vdW-DF-cx predicts that Tl2SnF2Cl4 (C2/m, No. 12) (-2% biaxial strain in the (001) plane) has a mean electron effective mass of 0.80 electron masses.